DFT results

PBEsol gives NiAl2 in Fm-3m a volume of 15 Å³/atom.
GFN1-xTB (tight binding) gives ordered In0.4Al0.6P in Imm2 a volume of 23 Å³/atom.
PET-OMat-S+D3(BJ) (machine-learned potential) gives ScO2 in C2/m (uniaxial [100] strain of +1.5%) a lowest Γ-point phonon frequency excluding acoustic modes (imaginary reported as negative) of 193.3 cm⁻¹.
r2SCAN+rVV10+SOC gives Ir2PtAl4 in R-3m a calculated VBM–CBM gap of 0.0 eV.